Relaxed structures from a DFT study of the reaction Si-O + CH3OH → Si-OCH3 + H-O of one molecule with one Si-O bond in phosphosilicate glass with one P to eight Si (modelled as Si32P4O74)

They can include metastable forms, forms that only their symmetry keeps from distorting, and reference structures, such as a clean host or a free molecule. Many lattices were held, and may come from another functional. Learned potentials proposed many of the starting structures, and made any amorphous part.

A cell of the film with the gas or its products, at a minimum along the reaction's path (1 C, 4 H, 75 O, 4 P and 32 Si atoms), relaxed in r2SCAN+rVV10:
116
Lattice="12.1253 0.0608 -0.2685 0.059 11.2453 0.1404 -0.2671 0.1407 11.6367" pbc="T T T"
O 11.363 3.621 0.045
Si 11.046 7.158 0.052
O 3.255 10.664 0.219
Si 6.427 7.972 0.317
Si 9.102 9.622 0.302
O 5.043 8.797 0.394
O 7.246 2.113 0.528
O 5.655 0.081 0.626
O 7.667 8.96 0.632
Si 3.589 3.15 0.794
Si 4.572 10.21 1.013
O 0.956 0.262 1.229
O 6.32 6.755 1.365
O 10.946 6.616 1.592
O 9.657 10.345 1.615
O 2.769 2.092 1.682
O 4.39 4.097 1.83
H 12.016 8.828 1.791
H 2.101 7.876 1.859
O 1.973 8.843 1.93
Si 7.669 2.331 2.087
O 8.562 3.674 2.314
Si 1.592 1.227 2.351
O 1.708 6.216 2.472
O 4.481 10.078 2.612
O 8.566 1.148 2.704
C 0.771 9 2.663
O 0.365 2.082 2.945
O 6.29 2.596 2.932
H 0.653 10.036 2.947
Si 6.01 6.761 2.952
Si 5.281 3.848 3.146
P 10.558 6.866 3.078
Si 9.218 10.894 3.067
O 4.611 7.518 3.345
O 9.485 5.818 3.426
O 10.176 8.213 3.446
O 6.059 5.234 3.455
O 2.267 0.422 3.565
H 0.773 8.406 3.578
Si 9.251 4.218 3.662
O 7.212 7.561 3.662
O 7.98 10.105 3.711
P 1.193 5.808 3.765
O 10.703 3.586 3.919
O 11.849 6.349 3.864
Si 4.433 9.065 3.868
O 1.149 4.289 3.995
O 10.515 10.861 4.03
Si 0.098 3.043 4.187
O 4.347 3.572 4.441
Si 7.272 8.93 4.521
O 3.091 9.355 4.725
O 5.728 9.361 4.82
O 8.329 3.988 4.964
O 2.028 6.389 4.975
Si 2.303 10.749 5.022
Si 11.304 10.606 5.414
O 0.78 10.462 5.458
O 0.468 2.351 5.586
O 8.082 8.612 5.866
O 3.032 0.288 6.046
Si 4.537 3.898 6.011
O 10.859 0.657 6.167
O 6.065 4.278 6.345
O 10.925 9.305 6.302
Si 7.671 4.47 6.368
O 3.632 5.21 6.432
P 2.18 5.792 6.458
Si 11.748 1.922 6.608
O 8.075 6.015 6.587
O 4.004 2.639 6.831
O 1.102 4.89 6.829
O 10.743 3.058 7.147
Si 8.112 7.552 7.073
Si 3.855 1.068 7.169
O 2.298 7.092 7.309
O 5.316 0.437 7.386
O 8.222 3.553 7.589
O 9.451 7.854 7.922
Si 10.59 9 7.856
O 0.609 1.376 8.038
O 6.812 7.839 7.952
Si 9.596 3.061 8.28
O 7.726 11.18 8.376
O 3.1 0.946 8.596
O 10.181 10.364 8.61
O 4.386 7.621 8.7
O 11.845 8.437 8.696
Si 2.867 7.204 8.863
Si 6.192 11.282 8.855
O 9.481 1.637 9.027
Si 1.777 1.729 9.081
O 2.037 3.312 9.102
Si 5.808 8.224 9.119
Si 9.079 11.334 9.241
O 10.025 4.164 9.385
O 5.707 9.823 9.372
O 2.665 5.767 9.536
O 2.127 8.3 9.767
O 6.007 1.159 9.887
Si 1.791 4.543 10.096
O 0.201 4.944 10.099
Si 0.628 8.603 10.277
P 10.96 4.638 10.528
O 6.321 7.504 10.472
O 1.375 1.284 10.559
O 10.29 6.034 10.8
O 8.76 10.864 10.759
O 0.573 10.098 10.853
Si 5.693 1.561 11.427
O 4.399 2.547 11.463
O 0.147 7.597 11.468
O 9.823 8.56 11.462
O 2.31 4.195 11.573
Si 1.448 11.207 11.627

A cell of the film after the reaction (1 C, 4 H, 75 O, 4 P and 32 Si atoms), relaxed in r2SCAN+rVV10:
116
Lattice="12.1253 0.0608 -0.2685 0.059 11.2453 0.1404 -0.2671 0.1407 11.6367" pbc="T T T"
O 2.466 3.935 -0.003
Si 6.58 7.876 0.019
O 11.107 3.455 0.147
Si 11.064 7.29 0.079
O 5.141 8.614 0.073
Si 9.124 9.658 0.178
O 7.119 1.944 0.387
O 7.691 8.965 0.441
Si 4.465 9.955 0.657
O 5.515 11.179 0.706
Si 3.504 3.015 0.807
O 6.612 6.612 1.022
O 1.279 11.12 1.428
O 9.706 10.205 1.573
O 2.772 1.889 1.694
O 11.166 7.279 1.701
O 4.307 3.954 1.844
Si 7.598 2.225 1.917
O 8.437 3.604 2.085
O 3.978 9.656 2.155
O 1.703 6.004 2.328
Si 1.734 0.91 2.435
O 8.552 1.084 2.505
Si 6.198 6.552 2.586
H 1.471 8.05 2.7
O 6.248 2.415 2.82
O 4.716 7.177 2.784
O 9.594 5.756 2.866
O 0.44 1.683 3.018
Si 9.139 10.835 2.953
Si 5.323 3.722 3.067
O 6.251 5.048 3.141
P 10.641 6.875 3.103
Si 9.304 4.197 3.301
O 10.712 3.452 3.415
O 7.241 7.444 3.439
Si 4.261 8.627 3.359
H 1.356 9.676 3.377
O 7.821 10.043 3.427
P 1.213 5.554 3.614
C 1.559 8.639 3.609
O 2.461 0.202 3.699
O 1.174 4.03 3.784
O 11.869 6.089 3.75
O 10.203 7.987 3.923
Si 0.047 2.861 4.025
O 10.324 10.878 4.04
O 2.879 8.488 4.175
Si 7.086 8.863 4.213
O 5.477 9.161 4.302
H 0.848 8.303 4.366
O 4.533 3.557 4.471
O 8.588 4.123 4.752
O 2.026 6.106 4.852
Si 11.12 10.867 5.437
Si 2.201 11.215 5.429
O 0.586 11.008 5.49
O 0.18 2.497 5.57
O 7.759 8.757 5.66
H 2.924 9.15 5.738
O 2.798 1.264 6.021
Si 4.827 4.096 5.968
O 6.338 4.591 6.079
Si 7.941 4.684 6.131
O 10.554 0.906 6.172
O 3.918 5.439 6.245
O 2.91 10 6.218
P 2.368 5.617 6.328
O 8.397 6.221 6.31
O 10.857 9.538 6.316
Si 11.629 2.024 6.657
O 1.589 4.467 6.74
Si 7.969 7.687 6.839
O 4.44 3.002 7.067
Si 3.855 1.498 7.217
O 2.218 6.904 7.208
O 5.138 0.513 7.277
O 10.877 3.208 7.446
O 8.364 3.798 7.422
O 6.543 7.568 7.577
O 9.094 8.264 7.837
Si 10.394 9.221 7.829
O 0.552 1.28 7.955
O 7.619 11.239 8.328
Si 9.553 3.258 8.361
O 3.087 1.301 8.628
O 11.548 8.444 8.639
O 10.129 10.607 8.61
Si 6.042 11.217 8.681
Si 2.71 7.107 8.789
O 4.266 7.418 8.767
Si 5.724 8.078 8.855
O 9.24 1.83 9.037
O 5.612 9.688 8.989
Si 8.885 0.255 9.079
Si 1.611 1.767 9.078
O 1.573 3.356 9.186
O 1.926 8.323 9.475
O 9.813 4.344 9.552
O 2.397 5.772 9.622
O 5.789 0.961 9.818
O 6.52 7.501 10.147
Si 0.47 8.595 10.107
Si 1.561 4.547 10.239
O -0.003 4.997 10.399
O 1.278 1.21 10.554
O 8.71 11.001 10.748
P 10.756 4.632 10.766
O 0.41 10.064 10.757
O 9.843 8.636 11.248
Si 5.531 1.406 11.347
O 10.166 6.006 11.257
O 0.125 7.574 11.33
O 4.281 2.442 11.42
O 2.924 10.489 11.395
Si 1.418 11.068 11.508

A cell of the film with the gas or its products, at a minimum along the reaction's path (1 C, 4 H, 75 O, 4 P and 32 Si atoms), relaxed in r2SCAN+rVV10:
116
Lattice="12.1253 0.0608 -0.2685 0.059 11.2453 0.1404 -0.2671 0.1407 11.6367" pbc="T T T"
Si 11.02 7.106 -0.022
O 11.011 3.515 0.051
O 3.048 10.366 0.098
Si 6.477 8.004 0.248
O 5.091 8.817 0.183
Si 9.119 9.609 0.276
O 7.171 1.905 0.506
O 5.373 0.126 0.636
Si 3.509 2.982 0.723
O 7.676 8.994 0.675
Si 4.435 10.122 0.873
O 0.865 0.086 1.176
O 6.281 6.775 1.274
O 11.034 6.608 1.528
O 2.788 1.821 1.579
O 9.695 10.365 1.558
O 4.312 3.943 1.744
Si 7.614 2.223 2.03
O 8.486 3.601 2.159
Si 1.545 1.062 2.277
O 4.189 9.823 2.432
O 1.679 6.436 2.518
O 8.544 1.1 2.707
O 0.424 2.069 2.833
O 6.248 2.504 2.889
Si 5.983 6.684 2.863
Si 5.235 3.754 3.044
P 10.544 6.852 2.984
Si 9.223 10.852 3.021
O 9.463 5.776 3.246
O 6.044 5.136 3.284
O 4.574 7.374 3.321
O 10.113 8.195 3.309
O 2.151 0.245 3.51
Si 9.225 4.171 3.471
O 7.171 7.48 3.605
O 8.002 10.022 3.649
O 10.683 3.551 3.712
P 1.154 5.884 3.746
Si 4.341 8.932 3.763
O 1.1 4.339 3.869
O 11.791 6.384 3.859
Si 0.09 3.051 4.046
O 10.517 10.839 3.98
O 4.293 3.529 4.342
Si 7.211 8.879 4.421
O 5.666 9.368 4.604
O 3.038 9.217 4.681
O 8.318 3.915 4.785
O 1.961 6.366 5.021
Si 2.241 10.604 4.984
O 0.734 10.291 5.447
Si 11.263 10.542 5.373
O 0.394 2.366 5.47
O 7.892 8.568 5.84
Si 4.511 3.834 5.907
O 2.979 0.196 5.972
O 10.875 0.611 6.124
O 6.05 4.216 6.208
Si 7.664 4.395 6.183
O 10.773 9.249 6.218
O 3.625 5.137 6.369
O 8.117 5.928 6.393
Si 11.73 1.915 6.52
P 2.17 5.708 6.457
O 3.986 2.568 6.726
O 1.114 4.785 6.839
Si 8.002 7.432 6.97
Si 3.818 0.998 7.075
O 10.717 3.018 7.122
O 5.291 0.39 7.278
O 8.173 3.46 7.409
O 2.334 6.973 7.35
O 6.651 7.461 7.833
Si 10.47 8.924 7.772
O 0.633 1.384 7.921
O 9.296 7.81 7.862
Si 9.506 2.99 8.19
O 7.65 10.993 8.337
O 3.087 0.905 8.519
O 10.124 10.289 8.55
O 11.745 8.327 8.563
Si 6.092 11.07 8.734
O 9.371 1.552 8.898
H 6.241 3.157 8.95
Si 2.783 7.082 8.938
Si 1.763 1.68 9.015
O 4.359 7.245 8.968
Si 5.77 7.996 9.05
O 5.532 9.586 9.025
O 2.024 3.26 9.118
Si 9.006 11.246 9.175
O 9.805 4.103 9.338
H 7.156 5.196 9.574
O 2.054 8.323 9.646
O 2.368 5.742 9.69
O 5.847 0.78 9.875
O 6.537 3.227 9.868
O 0.007 4.684 10.117
Si 0.529 8.544 10.135
Si 1.616 4.415 10.155
C 6.537 4.605 10.256
H 5.517 5.007 10.287
O 6.528 7.566 10.413
O 1.316 1.182 10.474
P 10.73 4.521 10.519
O 0.382 10.032 10.729
O 8.748 10.821 10.711
O 10.184 5.979 10.765
Si 5.603 1.498 11.31
O 4.309 2.506 11.304
H 6.976 4.653 11.255
O 0.103 7.517 11.326
O 9.795 8.514 11.432
Si 1.301 11.095 11.521
O 2.117 4.012 11.626

A cell of the film with the gas or its products, at a minimum along the reaction's path (1 C, 4 H, 75 O, 4 P and 32 Si atoms), relaxed in r2SCAN+rVV10:
116
Lattice="12.1253 0.0608 -0.2685 0.059 11.2453 0.1404 -0.2671 0.1407 11.6367" pbc="T T T"
O 11.068 3.475 0.045
O 2.437 3.879 0.045
Si 11.052 7.114 0.009
O 5.109 8.712 0.232
Si 6.532 7.951 0.262
Si 9.141 9.6 0.28
O 7.165 1.959 0.504
O 7.697 8.987 0.685
Si 3.556 2.989 0.777
O 5.496 11.258 0.765
Si 4.45 10.033 0.872
O 0.976 0.046 1.238
O 6.369 6.709 1.275
O 2.871 1.809 1.63
O 11.081 6.668 1.573
O 9.738 10.333 1.568
O 4.387 3.951 1.766
Si 7.647 2.249 2.038
O 8.521 3.617 2.193
Si 1.633 1.044 2.336
O 4.166 9.793 2.43
O 1.723 6.474 2.575
O 8.578 1.098 2.654
O 0.499 2.058 2.853
O 6.287 2.492 2.915
Si 6.044 6.656 2.863
P 10.588 6.873 3.032
Si 9.246 10.852 3.015
Si 5.28 3.751 3.09
O 6.108 5.121 3.324
O 9.512 5.785 3.262
O 4.626 7.348 3.291
O 10.151 8.207 3.387
Si 9.279 4.182 3.499
O 2.243 0.263 3.592
O 7.219 7.483 3.587
O 8.006 10.04 3.626
O 10.737 3.545 3.699
P 1.197 5.896 3.79
Si 4.363 8.894 3.756
O 1.144 4.348 3.875
O 11.829 6.386 3.901
O 10.512 10.862 4.007
Si 0.146 3.051 4.053
O 4.31 3.528 4.356
Si 7.241 8.88 4.401
O 5.689 9.351 4.582
O 3.063 9.164 4.68
O 8.408 3.948 4.835
Si 2.271 10.546 5.018
O 1.989 6.353 5.077
O 0.742 10.232 5.397
Si 11.287 10.532 5.378
O 0.45 2.371 5.478
O 7.943 8.572 5.809
Si 4.537 3.784 5.944
O 10.963 0.602 6.147
O 6.096 4.115 6.157
Si 7.683 4.382 6.219
O 10.787 9.255 6.239
O 3.025 11.301 6.23
O 3.674 5.111 6.376
Si 11.796 1.922 6.532
P 2.228 5.676 6.502
O 8.034 5.941 6.466
O 3.912 2.493 6.647
O 1.173 4.755 6.895
Si 7.991 7.471 6.979
Si 3.814 0.956 7.109
O 10.772 3.019 7.121
O 5.302 0.385 7.319
O 8.233 3.463 7.439
O 2.396 6.941 7.394
O 6.639 7.651 7.82
Si 10.472 8.933 7.79
O 9.294 7.825 7.87
O 0.693 1.423 7.952
Si 9.575 3.009 8.201
O 7.692 11.104 8.35
O 3.133 0.923 8.586
O 11.737 8.334 8.596
O 10.137 10.306 8.564
O 4.999 4.049 8.841
Si 6.147 11.179 8.788
O 9.45 1.586 8.954
Si 2.83 7.106 8.977
O 4.385 7.389 9.012
Si 1.804 1.698 9.067
H 6.647 5.218 9.084
Si 5.809 8.105 9.101
O 2.092 3.274 9.192
O 5.634 9.709 9.223
Si 9.05 11.286 9.201
O 9.885 4.134 9.337
H 4.468 3.42 9.35
C 6.097 4.464 9.65
O 2.052 8.34 9.648
O 2.442 5.777 9.77
O 5.944 0.994 9.876
H 6.785 3.636 9.866
Si 1.681 4.447 10.21
O 0.074 4.717 10.164
Si 0.537 8.555 10.154
O 6.587 7.558 10.413
O 1.343 1.188 10.521
P 10.79 4.521 10.544
H 5.762 4.914 10.593
O 8.763 10.831 10.728
O 10.228 5.961 10.832
O 0.398 10.042 10.763
O 4.345 2.477 11.344
Si 5.607 1.435 11.395
O 0.131 7.528 11.352
O 9.811 8.507 11.422
Si 1.347 11.085 11.547
O 2.835 10.483 11.693

A cell of the film with the gas or its products, at a minimum along the reaction's path (1 C, 4 H, 75 O, 4 P and 32 Si atoms), relaxed in r2SCAN+rVV10:
116
Lattice="12.1253 0.0608 -0.2685 0.059 11.2453 0.1404 -0.2671 0.1407 11.6367" pbc="T T T"
O 11.375 3.55 -0.09
O 2.511 3.991 0.019
Si 11.141 7.155 0.13
O 10.129 8.396 0.056
Si 5.861 1.335 0.23
Si 6.501 8.295 0.2
O 5.159 9.182 0.162
Si 9.247 9.709 0.45
O 2.998 10.476 0.483
O 7.745 9.172 0.726
O 7.136 2.131 0.839
Si 3.525 3.089 0.872
O 0.752 0.451 1.052
O 6.185 7.028 1.164
Si 4.42 10.203 1.157
O 5.29 0.255 1.284
O 11.127 6.553 1.651
O 2.71 2.072 1.815
O 4.429 4.064 1.778
O 9.709 10.509 1.759
Si 1.477 1.155 2.314
Si 7.649 2.428 2.348
O 8.567 3.766 2.424
O 1.823 6.518 2.625
O 4.269 9.569 2.598
Si 6.069 6.791 2.765
O 8.571 1.269 2.945
O 0.377 2.028 3.088
Si 5.31 3.979 3.111
O 6.302 5.249 3.113
P 10.701 6.954 3.099
O 6.276 2.677 3.211
Si 9.155 10.988 3.193
O 10.338 8.34 3.317
O 7.252 7.652 3.431
O 2.17 11.267 3.413
O 9.578 5.961 3.482
O 4.671 7.228 3.506
Si 9.313 4.364 3.719
O 7.841 10.192 3.671
P 1.284 5.932 3.831
O 10.755 3.698 3.918
O 1.167 4.386 3.878
O 11.945 6.487 3.975
Si 4.383 8.763 3.96
Si 0.145 3.141 4.21
O 4.269 4.053 4.333
O 10.303 10.912 4.297
Si 7.265 8.919 4.423
O 3.087 9.167 4.824
O 5.697 9.231 4.828
Si 2.121 10.485 4.823
O 8.414 4.181 5.037
O 2.114 6.331 5.115
O 0.629 9.961 5.077
Si 11.326 10.429 5.428
O 0.512 2.533 5.643
O 8.135 8.551 5.713
O 2.533 0.273 5.828
Si 4.493 3.927 5.918
H 5.171 10.542 6.042
O 11.41 0.461 6.249
O 6.046 4.229 6.23
O 3.923 2.506 6.347
Si 7.626 4.547 6.397
O 10.871 9.193 6.365
Si 11.845 1.948 6.622
P 2.182 5.752 6.598
O 5.131 11.347 6.588
Si 3.72 0.944 6.718
O 3.609 5.108 6.655
O 7.846 6.105 6.734
O 10.556 2.851 6.99
O 1.056 4.909 6.963
Si 7.955 7.679 7.057
O 2.33 7.063 7.423
O 8.187 3.646 7.62
O 6.586 8.187 7.711
Si 10.463 9.026 7.916
O 9.219 7.994 8.011
O 3.129 0.951 8.244
O 0.608 1.769 8.207
Si 9.565 3.075 8.237
O 5.732 1.675 8.273
H 5.743 3.723 8.289
O 10.147 10.485 8.525
O 7.66 11.093 8.693
O 11.649 8.407 8.817
O 4.375 7.691 8.877
Si 6.112 0.276 9.013
Si 1.993 1.813 8.996
C 5.627 2.911 8.995
Si 2.861 7.259 8.974
Si 5.709 8.563 8.991
O 5.323 10.138 9.027
O 9.376 1.716 9.085
O 2.387 3.373 9.161
O 10.134 4.237 9.234
Si 9.104 11.379 9.347
H 4.658 2.987 9.474
H 6.426 3.011 9.737
O 2.717 5.861 9.738
O 2.031 8.401 9.723
O 0.298 4.899 10.036
Si 1.893 4.549 10.147
O 6.524 8.038 10.299
Si 0.549 8.675 10.282
P 11.036 4.633 10.441
O 1.735 1.246 10.473
O 6.103 0.671 10.584
O 10.436 6.05 10.804
O 0.469 10.212 10.756
O 9.089 10.911 10.884
O 4.321 2.442 11.56
O 0.211 7.713 11.551
Si 1.371 11.273 11.566

A cell of the film after the reaction (1 C, 4 H, 75 O, 4 P and 32 Si atoms), relaxed in r2SCAN+rVV10:
116
Lattice="12.1253 0.0608 -0.2685 0.059 11.2453 0.1404 -0.2671 0.1407 11.6367" pbc="T T T"
O 11.59 3.533 -0.133
Si 5.817 1.674 0.01
O 4.557 2.676 0.002
O 2.406 4.156 0.118
Si 6.531 8.334 0.117
Si 11.112 7.13 0.273
O 10.017 8.3 0.262
O 5.098 9.057 0.28
O 7.698 9.373 0.541
O 2.948 10.425 0.545
Si 9.282 9.722 0.563
O 5.331 0.341 0.756
O 7.115 2.276 0.796
O 0.704 0.529 0.962
Si 3.419 3.274 0.985
O 6.425 6.988 1.017
Si 4.455 10.298 1.074
O 2.627 2.143 1.819
O 11.125 6.527 1.798
O 4.199 4.251 1.99
O 9.595 10.442 1.956
Si 1.36 1.231 2.26
Si 7.554 2.514 2.343
O 8.481 3.832 2.567
Si 6.092 6.89 2.598
O 1.804 6.514 2.73
O 4.497 10.042 2.658
O 8.42 1.305 2.942
O 0.225 2.062 3.045
O 6.241 5.383 3.114
O 4.634 7.469 3.077
O 1.95 0.069 3.206
O 6.154 2.776 3.163
Si 5.239 4.123 3.195
P 10.707 6.959 3.246
O 7.237 7.781 3.295
Si 9.031 11.049 3.328
O 10.373 8.354 3.457
O 9.56 5.995 3.645
Si 4.365 8.909 3.784
O 1.065 4.35 3.873
Si 9.214 4.41 3.883
P 1.264 5.888 3.914
O 7.73 10.283 3.888
O 10.635 3.682 4.052
O 11.954 6.48 4.117
Si 0.028 3.125 4.227
O 4.352 4.21 4.521
Si 7.194 8.895 4.451
O 10.176 11.034 4.451
O 2.997 9.199 4.591
Si 1.972 10.471 4.713
O 5.608 9.111 4.848
O 0.496 9.895 4.978
O 8.292 4.295 5.205
O 2.154 6.155 5.192
Si 11.271 10.42 5.463
H 6.551 1.244 5.586
O 0.45 2.498 5.637
O 8.073 8.379 5.681
O 2.31 0.246 5.77
H 4.949 10.266 5.976
O 4.042 2.26 6.139
Si 4.491 3.793 6.06
O 11.534 0.389 6.327
O 10.801 9.195 6.414
C 7.084 0.936 6.49
H 8.059 1.437 6.518
Si 3.569 0.786 6.64
O 5.989 4.104 6.556
Si 7.539 4.563 6.629
H 7.308 11.099 6.585
Si 11.852 1.917 6.662
P 2.116 5.601 6.688
O 4.727 10.875 6.7
O 3.462 4.817 6.845
O 10.508 2.739 7.037
O 0.908 4.865 7.023
O 7.617 6.131 7.006
Si 7.831 7.724 7.132
O 2.328 6.931 7.465
O 6.315 1.314 7.633
O 6.514 8.477 7.665
O 8.234 3.69 7.795
Si 10.386 9.06 7.968
O 9.102 8.078 8.062
O 3.139 1.044 8.186
O 0.637 1.867 8.242
Si 9.619 3.076 8.34
O 10.143 10.548 8.548
O 4.27 7.962 8.799
O 11.515 8.395 8.91
Si 6.249 0.414 8.976
Si 2.034 1.877 9.018
Si 2.857 7.28 8.985
Si 5.639 8.768 8.977
O 9.431 1.745 9.239
O 10.279 4.263 9.245
O 5.348 10.346 9.236
O 2.424 3.424 9.27
O 7.753 10.978 9.294
Si 9.27 11.4 9.59
O 1.909 8.322 9.731
O 2.888 5.898 9.799
O 0.377 5.089 10.041
O 5.928 1.489 10.127
Si 1.955 4.649 10.206
O 6.454 8.088 10.207
Si 0.465 8.667 10.331
O 1.848 1.206 10.458
P 11.161 4.675 10.46
O 0.469 10.229 10.728
O 10.466 6.017 10.929
O 9.536 10.932 11.105
Si 1.377 11.275 11.549
O 0.135 7.786 11.661

A cell of the film with the gas or its products, at a minimum along the reaction's path (1 C, 4 H, 75 O, 4 P and 32 Si atoms), relaxed in r2SCAN+rVV10:
116
Lattice="12.1253 0.0608 -0.2685 0.059 11.2453 0.1404 -0.2671 0.1407 11.6367" pbc="T T T"
O 11.148 3.632 -0.035
Si 11.02 7.232 -0.026
Si 6.474 8.07 0.201
O 5.048 8.823 0.204
Si 9.094 9.717 0.236
O 5.435 0.122 0.542
O 7.125 2.103 0.477
O 7.652 9.088 0.626
Si 3.49 3.138 0.718
Si 4.431 10.168 0.838
O 0.904 0.182 1.189
O 6.316 6.809 1.196
O 11.017 6.734 1.522
O 9.677 10.481 1.512
O 2.745 2.001 1.577
O 4.313 4.092 1.726
Si 7.596 2.39 2.015
O 8.468 3.758 2.193
Si 1.544 1.19 2.287
O 4.2 9.964 2.411
O 1.679 6.541 2.479
O 8.531 1.241 2.629
O 0.379 2.152 2.838
Si 5.989 6.783 2.788
O 6.223 2.627 2.875
Si 5.214 3.886 3.04
P 10.55 6.989 2.985
Si 9.19 10.987 2.964
O 4.58 7.492 3.217
O 6.038 5.256 3.279
O 9.48 5.913 3.273
O 10.121 8.337 3.295
O 2.206 0.41 3.52
Si 9.205 4.316 3.52
O 7.177 7.608 3.49
O 7.932 10.171 3.535
O 10.653 3.655 3.742
P 1.155 5.994 3.71
Si 4.346 9.031 3.72
O 1.063 4.45 3.817
O 11.811 6.534 3.846
Si 0.066 3.161 4.039
O 10.447 10.965 3.966
O 4.249 3.665 4.317
Si 7.221 8.99 4.329
O 3.031 9.313 4.621
O 5.668 9.433 4.582
O 8.297 4.11 4.83
Si 2.238 10.698 4.95
O 1.992 6.447 4.974
O 0.708 10.388 5.328
Si 11.25 10.654 5.325
O 0.427 2.489 5.457
O 8.004 8.679 5.689
Si 4.471 3.914 5.896
O 2.942 0.214 6.014
O 10.91 0.725 6.088
O 6.014 4.233 6.192
Si 7.605 4.53 6.249
O 10.797 9.369 6.199
O 3.607 5.226 6.386
P 2.161 5.823 6.431
O 7.953 6.095 6.446
Si 11.762 2.024 6.5
O 3.883 2.637 6.656
O 1.081 4.93 6.816
Si 7.97 7.637 6.912
Si 3.78 1.081 7.069
O 10.759 3.13 7.1
O 5.27 0.518 7.276
O 2.323 7.111 7.294
O 8.212 3.555 7.393
O 6.64 8.003 7.725
Si 10.457 9.053 7.746
O 9.28 7.943 7.813
O 0.652 1.488 7.914
Si 9.549 3.12 8.164
O 7.653 11.231 8.306
O 3.092 1.014 8.538
O 10.103 10.428 8.507
O 11.705 8.451 8.574
Si 6.112 11.335 8.758
O 9.424 1.701 8.925
O 6.625 5.388 8.857
Si 2.799 7.254 8.871
O 4.347 7.58 8.852
Si 8.955 0.157 9.011
Si 1.768 1.801 9.018
H 5.152 3.991 9.05
Si 5.766 8.293 9.018
O 2.032 3.383 9.093
O 5.573 9.888 9.244
O 9.87 4.255 9.291
H 7.235 5.869 9.434
O 2.492 5.869 9.608
O 2.019 8.437 9.618
C 5.85 4.536 9.691
O 5.926 1.177 9.822
O 0.071 4.915 10.049
Si 1.673 4.583 10.094
Si 0.508 8.673 10.128
H 6.495 3.818 10.21
O 6.513 7.696 10.337
H 5.279 5.109 10.435
O 1.322 1.317 10.484
P 10.809 4.672 10.461
O 0.381 10.168 10.716
O 8.72 10.933 10.673
O 10.207 6.099 10.754
Si 5.572 1.581 11.349
O 4.29 2.586 11.338
O 0.104 7.662 11.339
O 9.778 8.625 11.4
Si 1.311 11.217 11.514
O 2.151 4.186 11.575
O 2.796 10.619 11.697

A cell of the film with the gas or its products, at a minimum along the reaction's path (1 C, 4 H, 75 O, 4 P and 32 Si atoms), relaxed in r2SCAN+rVV10:
116
Lattice="12.1253 0.0608 -0.2685 0.059 11.2453 0.1404 -0.2671 0.1407 11.6367" pbc="T T T"
O 11.006 3.587 -0.195
O 10.173 8.513 -0.069
Si 11.054 7.187 0.074
Si 6.504 7.995 0.333
O 5.107 8.806 0.33
Si 9.126 9.682 0.34
O 7.064 2.206 0.522
O 5.494 0.13 0.616
Si 3.412 3.157 0.747
O 7.717 8.987 0.689
Si 4.473 10.181 0.873
O 1.058 0.098 1.344
O 6.387 6.822 1.437
O 11.017 6.617 1.602
O 9.603 10.528 1.608
O 2.702 2.074 1.708
O 4.249 4.175 1.685
Si 7.485 2.433 2.087
Si 1.573 1.182 2.44
O 8.375 3.774 2.366
O 4.069 10.013 2.414
O 1.695 6.445 2.516
O 8.347 1.234 2.713
O 6.086 2.663 2.896
O 0.302 2.049 2.952
Si 5.916 6.793 2.994
Si 8.985 10.97 3.028
Si 5.052 3.901 3.053
P 10.57 6.952 3.065
O 4.48 7.529 3.223
O 10.118 8.308 3.298
O 9.524 5.871 3.412
O 5.837 5.255 3.464
O 7.699 10.103 3.452
O 2.248 0.506 3.743
Si 9.142 4.308 3.684
Si 4.168 9.05 3.706
O 0.929 4.392 3.817
P 1.159 5.92 3.75
O 10.544 3.538 3.905
O 11.865 6.575 3.926
O 7.002 7.58 3.899
Si -0.021 3.092 4.13
O 10.153 10.901 4.119
O 3.993 3.542 4.228
Si 6.99 9.103 4.479
O 2.784 9.227 4.52
O 5.422 9.527 4.629
O 8.21 4.222 5.007
O 2.09 6.255 4.989
Si 2.107 10.619 5.023
O 0.529 10.417 5.257
Si 11.1 10.685 5.386
O 0.422 2.512 5.565
Si 4.281 3.517 5.813
O 7.726 9.173 5.905
O 5.876 3.372 6.03
O 10.819 0.811 6.073
O 8.836 6.889 6.302
Si 7.349 3.972 6.354
O 3.637 4.92 6.426
O 10.739 9.471 6.399
O 2.892 11.045 6.378
O 3.544 2.289 6.511
P 2.25 5.668 6.463
Si 11.763 1.997 6.589
O 1.097 4.901 6.907
H 9.109 6.163 6.875
Si 8.033 8.079 7.054
Si 3.666 0.817 7.168
O 8.222 3.007 7.329
O 10.828 3.086 7.316
O 7.061 5.262 7.289
O 2.545 6.97 7.272
O 5.218 0.421 7.386
O 6.635 7.814 7.826
O 0.653 1.324 7.939
Si 10.442 9.359 7.982
O 9.01 8.653 8.214
O 7.673 0.151 8.272
Si 9.531 3.057 8.271
C 6.385 4.979 8.532
H 5.369 5.374 8.48
O 3.05 0.895 8.67
H 6.333 3.902 8.738
O 10.338 10.813 8.672
O 11.57 8.517 8.759
Si 6.173 11.344 8.839
Si 2.83 7.179 8.89
O 4.344 7.635 8.992
Si 1.711 1.698 9.091
O 1.928 3.29 9.112
Si 5.822 8.242 9.139
Si 9.001 0.286 9.198
O 9.727 4.425 9.171
O 9.42 1.841 9.316
H 6.932 5.462 9.343
O 5.785 9.852 9.345
O 2.502 5.777 9.601
O 1.941 8.328 9.564
O 5.896 1.202 9.881
O -0.001 4.93 9.991
Si 1.594 4.533 10.074
Si 0.504 8.604 10.234
P 10.708 4.716 10.376
O 6.467 7.564 10.473
O 1.235 1.262 10.567
O 10.174 6.137 10.777
O 8.71 10.864 10.758
O 0.455 10.062 10.904
Si 5.54 1.611 11.408
O 4.212 2.56 11.393
O 0.15 7.545 11.421
O 2.037 4.134 11.57
O 2.898 10.659 11.64
Si 1.369 11.173 11.62
